{"compound": "non-crystalline InGaZnO₄", "system": "O atom (bonded to 2 In and 2 Zn at 1.96 to 2.30 Å), undefected host, quenched structure no. 4", "method": "r²SCAN", "remark": "such values missed their lab check; a learned potential made the glass", "¹⁷O C_Q [MHz]": -3.18, "EFG tensor asymmetry": 0.37}